Computed values

Within r2SCAN ΔSCF, an O atom (of a hydroxyl; neighbours In at 2.27 Å (which has 6 O), In at 2.30 Å (5 O), In at 2.32 Å (6 O); H at 0.977 Å; 0.98 Å from the defect) at interstitial H (charge -1; as a hydroxyl; nearest metals In at 2.3 Å, In at 2.4 Å, In at 2.4 Å, In at 2.8 Å and In at 2.9 Å) in amorphous In-Ga-Zn oxide (In:Ga:Zn = 3:1:2) (remark: a learned potential made the glass; it may ionize in a larger cell; metals trap two of the electrons, and in HSE06 such forms are almost never as stable as charge +1; without the cell's charged background, about 0.2 eV higher per unit of positive charge) is found to have a core-level O 1s binding-energy shift (relative to its element's mean in the defect-free film) of 1.38 eV.
An O atom (bonded to 1 Ga and 2 Zn; 2.41 Å from the defect) at an O vacancy holding one H (charge -1; as H on metal; the missing O was bonded to 2 In and 1 Ga; nearest metals Ga at 1.5 Å, In at 1.8 Å, In at 2.3 Å, Zn at 3.1 Å and Zn at 3.2 Å) in a-InGaZnO4 (cooling rate 3 K/ps) was studied in r2SCAN meta-GGA (remark: such values missed their lab check; a learned potential made the glass; it may ionize in a larger cell; metals trap two of the electrons, and in HSE06 such forms are almost never as stable as charge +1), where its quadrupole coupling C_Q of ¹⁷O equals 4.95 MHz and its field-gradient asymmetry η equals 0.03.